DFT results

Vanadium (V, which isn't a vacancy) on Si's site in 4H-SiC [P63mc] (4H polytype, charge -1, spin 1, on the quasi-cubic site of Si, about C3v symmetry, nucleus: V with 4 C at 2.02 to 2.06 Å, part of the defect and with the most spin) was studied in hybrid DFT (HSE06) (remark: not checked against measurements), where its vanadium-51 quadrupolar coupling C_Q equals -0.76 MHz and its η_EFG equals 0.00.